DFT results

formula & system & method & remark & result \\
\hline
a free-standing (011) film of 8 cation layers cut from polar orthorhombic (Pca21) ZrO2 & polar axis c, with 1 × (NH2⁻ added on the positive face and H⁺ added on the negative face) per 38 Å² cell & one-shot HSE06 on r2SCAN+rVV10 orbitals and geometries & not checked against measurements; sensitive to the arrangement of H; the k-mesh can miss a band edge & surface ionization energy at the positive end of the polarization 6.49 eV; IP (P⁻ surface) 5.65 eV; electron affinity of the positive polar surface 2.37 eV; E_vac − E_CBM at the negative polar face 1.52 eV; calculated band gap (counting any surface states) 4.12 eV \\
a free-standing (110) film of 6 cation layers cut from tetragonal (P42/nmc) Hf0.5Zr0.5O2 & indexed on a 3.6 × 3.6 × 5.2 Å cell, Hf and Zr in alternate planes, at +1.5% biaxial strain, bare, held to its symmetry & r2SCAN+rVV10 & not checked against measurements; keeps its phase only while its symmetry is held; the k-mesh can miss a band edge & E_vac − E_VBM averaged over both surfaces 7.23 eV; depth of the conduction band minimum below the vacuum level, averaged over both faces 3.59 eV; calculated band gap (counting any surface states) 3.63 eV \\
substrate-free HfO₂ film with a thickness of 4 cation layers, cut parallel to the (011) plane of the polar Pca21 crystal & polar axis c, bare & r2SCAN+rVV10 & not checked against measurements; it may have no barrier to the lower form; only metastable; the k-mesh can miss a band edge & surface ionization energy at the positive end of the polarization 5.76 eV; IP (P⁻ surface) 6.44 eV; electron affinity of the positive polar surface 1.73 eV; E_vac − E_CBM at the negative polar face 2.41 eV; calculated band gap (counting any surface states) 4.03 eV \\